Calculated properties

formula & space group & functional & remark & result & measured \\
\hline
BaB$_2$Se$_6$(001) (Cmce)/Si(100) (Fd$\bar{3}$m) & - & r²SCAN+rVV10 with HSE06 band edges & - & valence band step from Si to BaB$_2$Se$_6$ -0.439 eV; conduction band step from Si to BaB$_2$Se$_6$ 1.04 eV & - \\
Cu$_3$Al(021) (Pmmn)/CaZn$_2$As$_2$(0001) (P$\bar{3}$m1), lattice match 2 & - & r²SCAN+rVV10 & this method failed a lab check: work of separation & work per unit area to separate the interface into two free surfaces 1.36 J m-2 & - \\
YBO$_3$(100) (Cmcm)/MgH$_2$(110) (P4$_2$/mnm) & - & r²SCAN+rVV10 & - & work per unit area to separate the interface into two free surfaces 1.32 J m-2; smallest cross-interface atomic separation 2.01 Å; dipole potential step across the interface -2.11 eV & - \\
CdZnTe$_2$(112) (P$\bar{4}$m2) [zincblende (110)]/HfPdSn(110) (F$\bar{4}$3m), lattice match 2 & - & r²SCAN+rVV10 & - & work per unit area to separate the interface into two free surfaces 1.86 J m-2; smallest cross-interface atomic separation 2.62 Å; dipole potential step across the interface -0.335 eV & - \\
In$_2$AsP(110)/PdGe interface & - & r2SCAN & - & specific interfacial energy 0.751 J m-2 & - \\
I-42d CdSnAs2(110) on F-43m CdSe(110) & - & r²SCAN+rVV10 & - & work per unit area to separate the interface into two free surfaces 1.07 J m-2; smallest cross-interface atomic separation 2.58 Å; dipole potential step across the interface -0.221 eV & - \\
Ir$_2$Si(001) (Pnma)/Cu(111) (Fm$\bar{3}$m), lattice match 3 & - & r²SCAN+rVV10 & - & work per unit area to separate the interface into two free surfaces 3.30 J m-2; smallest cross-interface atomic separation 2.37 Å; Φ(Ir$_2$Si) − Φ(Cu) 0.0467 eV & - \\
SnSe(100) (Pnma)/InP(110) (F$\bar{4}$3m) & - & r²SCAN+rVV10 & - & work per unit area to separate the interface into two free surfaces 0.444 J m-2; smallest cross-interface atomic separation 2.68 Å; dipole potential step across the interface -0.640 eV & - \\
SiS$_2$(110) (Ibam)/HfO$_2$(110) (Fm$\bar{3}$m), lattice match 2 & - & r²SCAN+rVV10 & - & work per unit area to separate the interface into two free surfaces 0.288 J m-2; smallest cross-interface atomic separation 2.84 Å; dipole potential step across the interface -0.669 eV & - \\
Al(100) (Fm$\bar{3}$m)/ScAlCO(01$\bar{1}$2) (R$\bar{3}$m) & - & r²SCAN+rVV10 & this method failed a lab check: work of separation & work per unit area to separate the interface into two free surfaces 1.15 J m-2 & - \\
P4/mmm K2PtCl4(100) on R-3m Bi2Se3(0001) & - & r²SCAN+rVV10 with HSE06 band edges & - & valence band step from Bi$_2$Se$_3$ to K$_2$PtCl$_4$ 0.284 eV; conduction band step from Bi$_2$Se$_3$ to K$_2$PtCl$_4$ 3.13 eV & - \\
ErNiSb(110) (F$\bar{4}$3m) contacted by LaGa$_2$(10$\bar{1}$2) (P6/mmm) & - & r²SCAN+rVV10 with HSE06 band edges & this method failed a lab check: a barrier's change between two metals on one substrate; 4f levels left out & n-type Schottky barrier 0.173 eV; p-type Schottky barrier 0.225 eV & - \\
Mo$_2$N(001) (I4$_1$/amd)/RuSe$_2$(100) (Pa$\bar{3}$) & - & r²SCAN+rVV10 & this method failed a lab check: work of separation & work per unit area to separate the interface into two free surfaces 1.95 J m-2 & - \\
W(110)/BaO(110) interface & - & r²SCAN+rVV10 & this method failed a lab check: a work of adhesion's change between two substrates & reversible work per unit area to separate the interface into two free surfaces 1.80 J m-2; work of adhesion W$_{ad}$ (at most 2γ_metal) 1.80 J m-2; Young contact angle θ$_Y$ 123 deg & - \\
ZnSnP$_2$(110) (I$\bar{4}$2d)/NaCl(110) (Fm$\bar{3}$m), lattice match 2 & - & r²SCAN+rVV10 & - & work per unit area to separate the interface into two free surfaces 0.698 J m-2; smallest cross-interface atomic separation 2.65 Å; dipole potential step across the interface 1.36 eV & - \\
PtSe$_2$/PtSeTe bilayer & - & r²SCAN+rVV10 with HSE06 band edges & - & conduction band step from PtSeTe to PtSe$_2$ -0.245 eV & - \\
tetragonal GaInCu$_2$Te$_4$ & No. 82 & r2SCAN & - & epitaxial strain on germanium (001) at the optimal symmetry-conserving lattice match 7.5 %; smallest commensurate supercell area on Ge(001) with at most 2% strain 145 Å²; epitaxial strain on Ge(001) (best simple symmetry-preserving lattice match) 7.45 %; epitaxial strain on Ge(001) (best simple match) 7.5 % & - \\
TaP(103) (I4$_1$md)/Bi$_2$Te$_3$(0001) (R$\bar{3}$m) & - & r²SCAN+rVV10 & this method failed a lab check: work of separation & work per unit area to separate the interface into two free surfaces 0.489 J m-2 & - \\
In(101) (I4/mmm)/Y$_2$O$_3$(110) (Ia$\bar{3}$) & - & r²SCAN+rVV10 & this method failed a lab check: work of separation & work per unit area to separate the interface into two free surfaces 0.864 J m-2 & - \\
amorphous Al$_2$O$_3$–Pt$_3$Bi interface & - & r2SCAN & a learned potential made the glass; this method failed a lab check: effective work function on HfO₂ & effective work function 4.49 eV & - \\
GeTe(110) (Fm$\bar{3}$m)/LaScO$_3$(001) (Pnma) & - & r²SCAN+rVV10 & - & work per unit area to separate the interface into two free surfaces 1.02 J m-2; smallest cross-interface atomic separation 1.91 Å; dipole potential step across the interface 1.77 eV & - \\
InGaN$_2$(100) (Pmc2$_1$) [wurtzite (11-20)]/BaTiO$_3$(100) (Amm2) & - & r²SCAN+rVV10 with HSE06 band edges & - & valence band step from BaTiO$_3$ to InGaN$_2$ 1.28 eV; conduction band step from BaTiO$_3$ to InGaN$_2$ -0.644 eV & - \\
BaS(100) (Fm$\bar{3}$m)/MoTe$_2$(0001) (P6$_3$/mmc) & - & r²SCAN+rVV10 with HSE06 band edges & - & valence band step from MoTe$_2$ to BaS -0.0249 eV; conduction band step from MoTe$_2$ to BaS 1.83 eV & - \\
Au(111) (Fm$\bar{3}$m)/Nb$_2$O$_5$(100) (C2/c) & - & r²SCAN+rVV10 & this method failed a lab check: work of separation & work per unit area to separate the interface into two free surfaces 0.608 J m-2 & - \\
MoP$_2$(010) (Cmc2$_1$)/Zn$_2$SnO$_4$(011) (Imma) [spinel (111)] & - & r²SCAN+rVV10 & - & smallest cross-interface atomic separation 2.15 Å; dipole potential step across the interface -1.23 eV & - \\
hexagonal GeSb$_4$Te$_7$ & No. 164 & r²SCAN+D4 & - & theoretical density 6.30 g/cm3; decomposition energy ΔE$_d$ (compound minus competing phases) 4 meV per atom & density 6.503 g/cm³ (trigonal, calculated from lattice parameters) \\
Al$_2$O$_3$(100) (C2/m)/GaAs(100) (F$\bar{4}$3m) & - & r²SCAN+rVV10 with HSE06 band edges & - & valence band step from GaAs to Al$_2$O$_3$ -4.01 eV; conduction band step from GaAs to Al$_2$O$_3$ 1.33 eV & the interface of GaAs with Al2O3: valence band offset 3.67 eV (GaAs's edge is the higher, film, HR-XPS core-level), conduction band offset 2.09 eV (Al2O3's edge is the higher, (100) face, ALD film on S-passivated n-GaAs, XPS and energy loss) \\
Ag(100) (Fm$\bar{3}$m)/MgTa$_2$O$_6$(100) (P4$_2$/mnm) & - & r²SCAN+rVV10 & this method failed a lab check: work of separation & work per unit area to separate the interface into two free surfaces 0.532 J m-2 & - \\
CsO(011) (Immm)/Al$_2$O$_3$(0001) (R$\bar{3}$c) & - & r²SCAN+rVV10 & - & work per unit area to separate the interface into two free surfaces 1.26 J m-2; smallest cross-interface atomic separation 1.79 Å; dipole potential step across the interface -2.32 eV & - \\
I-42d CuGaS2(103) on Pnnm FeP2(010) & - & r²SCAN+rVV10 & - & work per unit area to separate the interface into two free surfaces 1.20 J m-2; smallest cross-interface atomic separation 2.17 Å; dipole potential step across the interface 0.171 eV & - \\
InAlN (In fraction 0.1875)/AlGaN (Al fraction 0.0625) interface on a (0001) GaN substrate & - & HSE06 + spin-orbit coupling & - & conduction band step from In$_{0.1875}$Al$_{0.8125}$N to Al$_{0.0625}$Ga$_{0.9375}$N -0.234 eV; calculated band gap E$_g$ of In$_{0.1875}$Al$_{0.8125}$N 3.67 eV; calculated band gap E$_g$ of Al$_{0.0625}$Ga$_{0.9375}$N 3.35 eV & - \\
amorphous Al0.8Y0.2O1.5 on GaN & - & r²SCAN with hybrid band edges & a learned potential made the glass; this method failed a lab check: barrier for electrons & conduction band step from GaN to Al$_{0.8}$Y$_{0.2}$O$_{1.5}$ 2.20 eV & - \\